Simulation summary

r2SCAN+SOC run on CuErO3 (R-3c, rhombohedral) (remark: not the ground state; doubtful) finished: largest local magnetic moment (spin contribution) = 2.854 Bohr magnetons, maximum magnitude of the site-projected orbital moment = 0.955 Bohr magnetons
optPBE-vdW run on SrCoPdO6 (P-31m) finished: largest local magnetic moment (spin contribution) = 1.105 Bohr magnetons
HISS run on CoCrF6 (R-3, rhombohedral) finished: largest local magnetic moment (spin contribution) = 2.724 Bohr magnetons
GGA-PBEsol run on Np2KTe6 (Immm, orthorhombic), (001) plane strained biaxially by +2% (remark: doubtful: the k-mesh, or the interpolation on it, may be too coarse) finished: largest local magnetic moment (spin contribution) = 3.441 Bohr magnetons
GGA-PBEsol run on GaMnNO (Pca2_1, orthorhombic), using the ZnGaNO cell parameters finished: largest local magnetic moment (spin contribution) = 4.310 Bohr magnetons, median of the energy distribution of optical transitions = 5.684 eV
HSE run on BaNi3O4 (Cmmm) (remark: not the ground state) finished: largest local magnetic moment (spin contribution) = 1.618 Bohr magnetons
DD-RSH-CAM run on OsCsF6 (R-3m, rhombohedral), uniaxially strained by +0.5% along [1-100] finished: largest local magnetic moment (spin contribution) = 2.559 Bohr magnetons
HSE run on SnV3O8 (P2, monoclinic) finished: largest local magnetic moment (spin contribution) = 1.051 Bohr magnetons
HSE run on BiAl2IrO8 (Cmmm, orthorhombic), using the IrIn2BiO8 cell parameters finished: largest local magnetic moment (spin contribution) = 1.198 Bohr magnetons
DD-r2SCANH run on CrLi3H6 (C2/m, monoclinic) finished: largest local magnetic moment (spin contribution) = 3.053 Bohr magnetons
HISS run on AlCrF6 (P4/mmm, tetragonal), P4/mmm site ordering, fraction of unlike pairs = 33% finished: largest local magnetic moment (spin contribution) = 2.545 Bohr magnetons
HSE run on Ca2VO4 (I-42d), spins ferromagnetic finished: largest local magnetic moment (spin contribution) = 0.921 Bohr magnetons, median of the energy distribution of optical transitions = 10.30 eV